## Li3CuW2O8 in R-3m, no. 166
r2SCAN results
E_f: -2.1 eV per atom

## SrCa2N2 in P-3m1, no. 164
PBEsol results
E_f: -0.8 eV per atom

## NaCoS2 in I4/mcm, no. 140
r2SCAN results
E_f: -0.6 eV per atom

## LaMnGa in P-62m, no. 189
r2SCAN results
E_f: -0.4 eV per atom